First-principles data

We ran BEEF-vdW on a slab model of the (101) surface of Zn2RuTi3 (around 9 Å thick, {310} surface in the parent cubic setting, substitutional Hf on the outermost Ti sites) and found that its work function φ is 3.97 eV.
When NaAgC2 (space group P4/mmm) is calculated with PBEsol, the single-crystal elastic constant C13 is 4.03 GPa, the single-crystal elastic constant C33 is 406.8 GPa, the single-crystal elastic constant C44 is 3.26 GPa and the Hill-averaged Poisson ratio is 0.291.
When ScY2Te2 (space group P4/mbm) is calculated with r2SCAN, the enthalpy of formation is -1.14 eV atom⁻¹.
We ran PET-OMat-S (machine-learned potential) on Au_{Zn} (site 3 of 3) in Zn4PdCa2Si3 (space group P-4m2) (1 of 12 replaced) and found that its energy of substitution is -0.44 eV.